Calculated properties

r2SCAN+rVV10 gives antipolar orthorhombic (Pbca) HfO2 with Al on 6.25% of the cation sites and Nb on 6.25% of the cation sites (clamped to the polar phase's (001) plane at +2% biaxial strain, in its own lowest orientation, one quasi-random Hf28Al2Nb2O64 cell) an effective coordination number of aluminum of 4.8, an average bond length of Al of 1.940 Å, an effective coordination number of hafnium of 6.8, an average bond length of Hf of 2.144 Å, an effective coordination number of niobium of 6.6 and an average bond length of Nb of 2.056 Å.
LAK ΔSCF on r2SCAN geometries gives an O atom (of a hydroxyl; neighbours Zn at 1.94 Å (which has 4 O), Zn at 2.02 Å (4 O), Zn at 2.12 Å (4 O); H at 0.975 Å; 0.97 Å from the defect) at an O vacancy holding two H (charge +2; as one H on metal and a hydroxyl; the missing O was bonded to 1 Ga and 3 Zn; nearest metals Ga at 1.7 Å, Zn at 2.1 Å, Zn at 2.1 Å, Zn at 2.3 Å and Zn at 3.4 Å) in Ga-Zn-O in the amorphous phase (Ga:Zn at. ratio 1:5) (remark: a learned potential made the glass; without the cell's charged background, about 0.2 eV higher per unit of positive charge) a ΔBE(O 1s) relative to the O mean in the defect-free film of 1.94 eV.
r2SCAN+rVV10 gives the band of the antisymmetric C-H stretch of CH3 bonded to Si (6 modes per cell) at the reacting site before the step O-SiMe3* + ZnEt2 → O-ZnEt* + SiMe3Et (earlier: SiMe3(NMe2) binds at O-H and loses NMe2 as HNMe2) on (101) surface of α-cristobalite SiO₂ with 4.9 Q³ silanols/nm² (cell area 1.6 nm²) (remark: such values missed their lab check in r2SCAN+rVV10) a lower end of the band's harmonic frequency range of 3089 cm⁻¹, an upper end of the band's harmonic frequency range of 3098 cm⁻¹, a harmonic IR band position for out-of-plane polarization of 3097 cm⁻¹ and a harmonic wavenumber for an electric field parallel to the surface of 3091 cm⁻¹.
a mean-field microkinetic model on optB88-vdW//rev-vdW-DF2 (worse than guessing on published processes) predicts that thermal ALD of Ni on Ni(111) using Ni(CO)₄ and (CH₃)₃CNH₂ (doses: 10 Pa for 2 s then 100 Pa for 10 s, with 5 s purges) (remark: this model missed its lab check; the model has no sink for the precursor's carbon, so any that stays limits growth; unlimited, CVD-like growth from an endless supply of gas, with solid C favoured; not yet steady) has a net Ni atom uptake per ALD cycle at 400 °C of 95000 atoms/nm².